Computed values

| Crystal | Case | Functional | Remark | Result |
|---|---|---|---|---|
| interstitial O near the interface of SiO$_{2}$ on the polar faces of Al$_{0.25}$Ga$_{0.75}$N | 0.3 Å into the amorphous SiO2 from interface 2, the N face, (000-1), of Al0.25Ga0.75N against SiO2, bonded to 1 Ga + 1 O + 1 Si at charge +2, bonded to 1 Ga + 1 Si at charge -2 | HISS | one site in one model; a metastable level in HSE06; the defect moves or rebonds away from this site; its depth differs with its charge; the same calculation in HSE06 missed its lab check | 0/-1 CTL relative to the Al$_{0.25}$Ga$_{0.75}$N VBM 3.39 eV |
| interstitial H near the interface of Al2O3 on Al0.25Ga0.75N(0001) | 0.9 Å into the Al0.25Ga0.75N from interface 2, the N face, (000-1), of Al0.25Ga0.75N against Al2O3, bonded to 1 N at charge +1, bonded to 2 Al at charge -1 | HISS | one site in one model; its depth differs with its charge; the same calculation in HSE06 missed its lab check | +1/-1 CTL relative to the Al$_{0.25}$Ga$_{0.75}$N VBM 3.81 eV |